## Sr2AgAuO4 in C2/m
MACE-MPA-0+D3(BJ) (machine-learned potential) results
mean atomic volume: 15.7 Å^3/atom

## Y2O2Te (yttrium oxytelluride) in I4/mmm
PET-OMAD-S (machine-learned potential) results
mean atomic volume: 18.3 Å^3/atom